First-principles data

Compound	Case	Functional	Remark	Result
(001)-oriented polar orthorhombic Hf₀.₅Zr₀.₅O₂ (space group Pca2_1) between short-circuited oxygen-terminated IrO₂(100) electrodes	10 cation planes thick, ordered alloy, rutile IrO2 strained to fit the film, abrupt single-domain model, polarization counted from cubic fluorite	r2SCAN+rVV10	the same calculation in HSE06 missed its lab check; the film became distorted at an interface	electron barrier Φ_e at the interface with negative bound polarization charge 3.68 eV; electron barrier height for polarization directed toward the interface 1.62 eV; depth of the valence-band maximum below the electrode Fermi level (P away from the interface) 0.91 eV; hole barrier height for polarization directed toward the interface 2.97 eV
a shorted capacitor of polar (Pca21) Hf0.5Zr0.5O2 (001) on Ti-ended TiN(111) and under Pd(111)	8 cation planes thick, ordered alloy, rock-salt TiN and fcc Pd strained to fit the film, abrupt single-domain model, polarization counted from cubic fluorite, polarized toward the top interface	spin-polarized r2SCAN+rVV10 on geometries relaxed without spin	the same calculation in HSE06 missed its lab check; the top electrode is strained by up to 5.4%	electron barrier Φ_e at the interface with negative bound polarization charge 1.26 eV; electron barrier height for polarization directed toward the interface 3.40 eV; depth of the valence-band maximum below the electrode Fermi level (P away from the interface) 3.43 eV; hole barrier height for polarization directed toward the interface 1.28 eV
wurtzite-type Ga₀.₆₇Sc₀.₃₃N(0001) capacitor with V-terminated VN(111) electrodes at zero bias	monodomain film with 8 cation planes, chemically ordered with the minority cation in zigzag chains, lattice mismatch taken up by straining the rocksalt VN	PBEsol with a finer k-mesh on r2SCAN+rVV10 geometries	the same calculation in HSE06 missed its lab check; an interface reacted; rough, as the potential in the film isn't linear	electron barrier Φ_e at the interface with negative bound polarization charge 0.94 eV; electron barrier height for polarization directed toward the interface 0.92 eV; depth of the valence-band maximum below the electrode Fermi level (P away from the interface) 2.05 eV; hole barrier height for polarization directed toward the interface 2.07 eV
shorted capacitor of wurtzite Al0.67Sc0.33N (0001) on Mo(110) and under Ti-ended TiN(111)	8 cation planes thick, ordered alloy with zigzag chains of the rarer cation, bcc Mo and rock-salt TiN strained to fit the film, abrupt single-domain model, polarized toward the top interface	RPBE on r2SCAN+rVV10 geometries	the same calculation in HSE06 missed its lab check; the top electrode is strained by up to 5.6%	electron barrier Φ_e at the interface with negative bound polarization charge 0.98 eV; electron barrier height for polarization directed toward the interface 1.61 eV; depth of the valence-band maximum below the electrode Fermi level (P away from the interface) 2.08 eV; hole barrier height for polarization directed toward the interface 1.44 eV
(001)-oriented polar orthorhombic HfO₂ (space group Pca2_1) between short-circuited titanium-terminated TiN(111) electrodes	8 cation planes thick, rock-salt TiN strained to fit the film, abrupt single-domain model, polarization counted from cubic fluorite, with 1/2 O added for each outermost cation at its top interface, polarized toward the top interface	LDA on r2SCAN+rVV10 geometries	the same calculation in HSE06 missed its lab check	electron barrier Φ_e at the interface with negative bound polarization charge 0.86 eV; electron barrier height for polarization directed toward the interface 0.74 eV; depth of the valence-band maximum below the electrode Fermi level (P away from the interface) 3.43 eV; hole barrier height for polarization directed toward the interface 3.55 eV
short-circuited W(110)/Hf₀.₅Zr₀.₅O₂(001)/W(110) capacitor with a polar Pca2_1 film	8 cation planes, ordered alloy, bcc W strained to fit the film, single-domain abrupt model, P vs cubic fluorite, top-interface electrode layer of Ru instead of W, P↓ away from the top	RPBE on r2SCAN+rVV10 geometries	the same calculation in HSE06 missed its lab check	electron barrier Φ_e at the interface with negative bound polarization charge 1.74 eV; electron barrier height for polarization directed toward the interface 1.82 eV; depth of the valence-band maximum below the electrode Fermi level (P away from the interface) 2.41 eV; hole barrier height for polarization directed toward the interface 2.32 eV
a shorted capacitor of polar (Pca21) Hf0.5Zr0.5O2 (111) between Pt(111) electrodes	6 cation planes thick, ordered alloy, fcc Pt strained to fit the film, abrupt single-domain model, polarization counted from cubic fluorite, with 1 O added for each outermost cation at its top interface, polarized away from the top interface	r2SCAN+rVV10	the same calculation in HSE06 missed its lab check; an electrode reconstructed	electron barrier Φ_e at the interface with negative bound polarization charge 3.06 eV; electron barrier height for polarization directed toward the interface 2.40 eV; depth of the valence-band maximum below the electrode Fermi level (P away from the interface) 1.51 eV; hole barrier height for polarization directed toward the interface 2.17 eV
a shorted capacitor of tetragonal (P4mm) PbZr0.5Ti0.5O3 (001) between Ni(001) electrodes	17 cation planes thick, ending in (Zr,Ti)O2, ordered alloy, fcc Ni strained to fit the film, abrupt single-domain model	LDA on r2SCAN+rVV10 geometries	the same calculation in HSE06 missed its lab check; carriers spilled into the film in r2SCAN+rVV10, so barriers and fields reflect a pinned band edge, not the interface	electron barrier Φ_e at the interface with negative bound polarization charge 1.21 eV; electron barrier height for polarization directed toward the interface -0.20 eV; depth of the valence-band maximum below the electrode Fermi level (P away from the interface) 1.15 eV; hole barrier height for polarization directed toward the interface 2.57 eV
short-circuited Pd(001)/PbZr₀.₅Ti₀.₅O₃(001)/Pd(001) capacitor with a tetragonal P4mm film	16 cation planes thick, ending in (Zr,Ti)O2 below and PbO above, ordered alloy, fcc Pd strained to fit the film, single domain, polarized toward the top interface	HSE06 band edges on the r2SCAN+rVV10 line-up	this method missed its lab check; sensitive to the k-mesh; sensitive to spin	electron barrier Φ_e at the interface with negative bound polarization charge 2.09 eV; electron barrier height for polarization directed toward the interface 2.30 eV; depth of the valence-band maximum below the electrode Fermi level (P away from the interface) 1.44 eV; hole barrier height for polarization directed toward the interface 1.23 eV
(001)-oriented polar orthorhombic Hf₀.₅Zr₀.₅O₂ (space group Pca2_1) between short-circuited titanium-terminated TiN(111) electrodes	8 cation layers thick, ordered alloy, rock-salt TiN strained to match the film, abrupt interfaces, single domain, polarization referenced to cubic fluorite, 1/2 extra N per outermost cation at the top interface, polarization pointing away from that interface	HSE06 band edges on the r2SCAN+rVV10 line-up	this method missed its lab check; the film became distorted at an interface	electron barrier height for polarization directed toward the interface 0.79 eV
a shorted capacitor of tetragonal (P4mm) BaTiO3 (001) between Cr(001) electrodes	17 cation planes thick, ending in TiO2, bcc Cr strained to fit the film, abrupt single-domain model	self-consistent HSE06 on r2SCAN+rVV10 geometries	the same calculation in HSE06 missed its lab check; sensitive to spin; carriers spilled into the film in r2SCAN+rVV10, so barriers and fields reflect a pinned band edge, not the interface; a hybrid is unreliable in the metal	electron barrier Φ_e at the interface with negative bound polarization charge 0.88 eV; electron barrier height for polarization directed toward the interface 0.12 eV; depth of the valence-band maximum below the electrode Fermi level (P away from the interface) 2.44 eV; hole barrier height for polarization directed toward the interface 3.20 eV
short-circuited Pt(001)/KNbO₃(001)/Pt(001) capacitor with a tetragonal P4mm film	N = 16 cation planes, terminations NbO₂ (bottom) and KO (top), Pt electrodes, fcc, in-plane lattice set by the film, sharp interfaces, single domain, P toward the top interface	PBEsol with a finer k-mesh on r2SCAN+rVV10 geometries	the same calculation in HSE06 missed its lab check; a band edge is near the Fermi level in r2SCAN+rVV10, so carriers may spill into the film	electron barrier Φ_e at the interface with negative bound polarization charge 0.00 eV; electron barrier height for polarization directed toward the interface -0.01 eV; depth of the valence-band maximum below the electrode Fermi level (P away from the interface) 1.55 eV; hole barrier height for polarization directed toward the interface 1.56 eV
shorted capacitor of tetragonal (P42/nmc) Hf0.5Zr0.5O2 (100) between O-ended RuO2(100) electrodes	8 cation planes thick, ordered alloy, clamped to the polar phase's lattice, pseudocubic indices, fourfold axis in the plane along the polar phase's long axis, rutile RuO2 strained to fit the film, abrupt single-domain model	RPBE on r2SCAN+rVV10 geometries	the same calculation in HSE06 missed its lab check; an electrode reconstructed	Schottky barrier for electrons, averaged over the two electrodes 2.58 eV; two-interface average hole barrier Φ_h 1.73 eV
a shorted capacitor of polar (Pca21) ZrO2 (001) between Ti-ended TiN(111) electrodes	8 cation planes thick, rock-salt TiN strained to fit the film, abrupt single-domain model, polarization counted from cubic fluorite, with 1 O removed for each outermost cation at its top interface, polarized away from the top interface	RPBE on r2SCAN+rVV10 geometries	the same calculation in HSE06 missed its lab check; a band edge is near the Fermi level in r2SCAN+rVV10, so carriers may spill into the film; electrons in the film probably pin an interface's barrier	electron barrier Φ_e at the interface with negative bound polarization charge 0.97 eV; electron barrier height for polarization directed toward the interface 0.25 eV; depth of the valence-band maximum below the electrode Fermi level (P away from the interface) 3.01 eV; hole barrier height for polarization directed toward the interface 3.73 eV
short-circuited Pt(001)/BaTiO₃(001)/Pt(001) capacitor with a tetragonal P4mm film	17 cation layers with BaO termination, fcc Pt coherently strained to the film in-plane, ideal abrupt interfaces, single domain, full La substitution of the outermost cation plane at the top interface, polarization directed toward the bottom interface	PBEsol with a finer k-mesh on r2SCAN+rVV10 geometries	the same calculation in HSE06 missed its lab check	electron barrier Φ_e at the interface with negative bound polarization charge 0.83 eV; electron barrier height for polarization directed toward the interface 1.01 eV; depth of the valence-band maximum below the electrode Fermi level (P away from the interface) 1.00 eV; hole barrier height for polarization directed toward the interface 0.82 eV
short-circuited V(001)/KNbO₃(001)/V(001) capacitor with a tetragonal P4mm film	16 cation planes thick, ending in NbO2 below and KO above, bcc V strained to fit the film, abrupt single-domain model, polarized away from the top interface, reached by spontaneous reversal from the opposite polarity	LDA on r2SCAN+rVV10 geometries	the same calculation in HSE06 missed its lab check; the electrode is strained by up to 5.8%; sensitive to the k-mesh; carriers spilled into the film in r2SCAN+rVV10, so barriers and fields reflect a pinned band edge, not the interface	electron barrier Φ_e at the interface with negative bound polarization charge -0.41 eV; electron barrier height for polarization directed toward the interface -0.27 eV; depth of the valence-band maximum below the electrode Fermi level (P away from the interface) 1.94 eV; hole barrier height for polarization directed toward the interface 1.79 eV